DFT results

A Ga atom (with a share of the trapped electrons; neighbours O at 1.86, 1.88 and 1.97 Å; nearest metal Zn at 2.32 Å; 2.62 Å from the defect) at an O vacancy holding one H (charge -1; as H on metal; the missing O was bonded to 1 Ga and 2 Zn; nearest metals Zn at 1.9 Å, Ga at 2.0 Å, Zn at 2.1 Å, Ga at 2.6 Å and Zn at 2.9 Å) in amorphous InGaZnO₄ (a-InGaZnO₄) was studied in LAK ΔSCF on r2SCAN geometries (remark: not checked against measurements; a learned potential made the glass; metals trap two of the electrons, and in HSE06 such forms are almost never as stable as charge +1; includes a lasting rearrangement of the glass; without the cell's charged background, about 0.2 eV higher per unit of positive charge), where its Ga 2p core-level binding energy shift relative to the Ga average in the defect-free film equals -0.46 eV. one Pt atom on free-standing monolayer 1T-ZrS2 with two S vacancies, one in each face and as close as they can be was studied in rev-vdW-DF2 on r2SCAN+rVV10 geometries (remark: the same calculation in r2SCAN+rVV10 missed its lab check; the empty opening is metastable), where its adsorption energy at the most stable site, relative to the isolated atom (positive = bound) equals 6.88 eV, its E_TS − E_free atom for penetration through the sheet equals -5.73 eV, its energy of the most strongly bound site measured from the adatom state on the pristine sheet equals -1.92 eV and its energy of the penetration transition state referenced to the adatom on the pristine sheet equals -0.78 eV. The reaction Al-N + HBr → Al-Br + H-N of one molecule with one Al-N bond in non-crystalline AlN (one reaction site selected for a low transition state, bond length 1.86 Å, 4 N on the attacked Al, 4 Al on the leaving N, angles to that bond at N of 86°, 107° and 162°) was studied in PBE0-D3(BJ) on r2SCAN+rVV10 geometries (remark: a learned potential made the glass), where its calculated zone-centre energy gap of the cell prior to the molecule's arrival equals 4.21 eV. an In dangling bond with two P and one O back bonds near the interface between Al₂O₃ and In-terminated InP(001) (0.5 Å into the InP from interface 1, the upper cation-terminated (001) face of InP against Al2O3, total charge 0, reaction: In• + H2 → In-H + H) was studied in LC-ωPBE + transition-state theory with a kT/h prefactor (remark: one path at one site in one model; the released atom ends up bonded, not free; not checked against measurements), where its decadic logarithm of the forward rate constant in 1/s, corrected for zero-point energy, at 125 °C equals -0.9 and its decadic logarithm of the forward rate constant in 1/s, corrected for zero-point energy, at 400 °C equals 5.0. A surface Cu atom (bonded to 9 Cu, and to Cl of the adsorbate; 0.1 Å above the adsorbate-free surface's top heavy atom; one of 4 alike) beside reacted SiCl4 (split into Cl3Si (on Cu) and Cl (on Cu)) on clean (111) surface of copper (areal coverage of 1.14 per square nanometer) was studied in r2SCAN+rVV10 (remark: other products may be lower), where its minimum Cu–Cu bond length equals 2.49 Å, its maximum bond distance r_max(Cu–Cu) equals 2.55 Å and its Cu–Cl bond length to the adsorbate equals 2.63 Å. polar orthorhombic (Pca21) ZrO₂ with Gd on 6.25% of the cation sites and compensating vacancies on 1.56% of the O sites (one Zr₃₀Gd₂O₆₃ quasi-random supercell as a single-domain (001) film, equibiaxial strain of -3%, Voigt axes set with 1 on the long axis and 3 on the polarization vector counted from the fluorite structure) was studied in r2SCAN+rVV10 (remark: not checked against measurements), where its stiffness matrix element C11 equals 406 GPa, its stiffness matrix element C22 equals 394 GPa, its stiffness matrix element C33 equals 436 GPa, its stiffness matrix element C23 equals 168 GPa, its stiffness matrix element C13 equals 137 GPa and its stiffness matrix element C12 equals 217 GPa. Within HSE06 on r2SCAN geometries (VASP), P_C at the (4,1) SF on (0001) in silicon carbide (P6₃mc) (4H, Zhdanov sequence running toward the Si face, q = +1, with respect to the same defect at the bulk cubic site on the polar fault's low-energy side) (remark: not checked against measurements; uncertain by about 0.005 eV from the potential step across the fault) is found to have a site energy at 0.3 Å from the fault center toward the anion face (cubic stacking) of 0.101 eV, a site energy at 2.2 Å from the fault center toward the cation face (cubic stacking) of 0.163 eV and a site energy at 2.8 Å from the fault center toward the anion face (cubic stacking) of 0.003 eV. Within r2SCAN+rVV10, a C atom (bonded to 2 H, N and C; C-N 1.47 Å, C-C 1.56 Å) of gaseous bis(1-dimethylamino-2-methyl-2-propoxo)germanium (Ge(dmamp)2) (isolated molecular species) is found to have a shortest C–H bond of 1.09 Å and a longest C–H bond of 1.10 Å. Within r2SCAN+rVV10, the reaction O-H* + HfCl4 → O-HfCl3* + HCl (first ligand exchange) on hydroxylated α-Al2O3(0001), with 5.1 terminal OH and 5.1 bridging OH per nm² (1.37 nm² cell) (remark: includes a rearrangement of the surface; other bonds change too) is found to have a zero-point energy correction to the adsorption energy before reaction of -0.01 eV. Within HISS, a near-interface Al_Si defect on a Si DB site (three N neighbors) in the SiO₂/Si₃N₄ stack (in the amorphous Si₃N₄, 2.0 Å away from interface 1) (remark: one site in one model; a metastable level in HSE06; includes a wider rearrangement of the stack; the same calculation in HSE06 missed its lab check) is found to have a (+2/+1) charge transition level above the a-Si₃N₄ VBM of 1.45 eV. Within transition-state theory on optB88-vdW//r2SCAN+rVV10, the reaction MoCl5 → MoCl4* + Cl* at a full inhibitor layer of butanethiol (bound by BuSH → C4H9* + S* + ½ H2; 2.7 per nm²) on bare tungsten(110) (1.48 nm² supercell, gas pressure 10 Pa) (remark: not checked against measurements; its electronic state is in doubt; the inhibitors move aside, over an unknown barrier; with estimated vibrations) is found to have an Arrhenius activation energy of the reaction from the adsorbed state at 400 °C of 0.24 eV, a lg(k/s⁻¹) for the reaction starting from the adsorbed state, 400 °C of 11.4, a log10 of the back-reaction rate constant in s⁻¹ at 400 °C of 9.8 and a log10 of the forward rate per site in s⁻¹ at 400 °C, ignoring the reverse reaction of 4.1. Within DFT (r2SCAN), bicrystal of bcc Mo with interstitial O at the asymmetric Σ33 33.6° boundary (2̄ 1̄3 5)∥(3̄ 3̄ 2) (90 sites prescreened with a machine-learned potential, this one at rank 37 from the most stable, 0.72 solute atoms per square nanometre) is found to have a nearest-neighbor O-Mo distance (shortest) of 2.04 Å, a Bader charge of the O solute of -1.24 e and a volume of the Voronoi polyhedron around the O solute of 11.6 Å^3.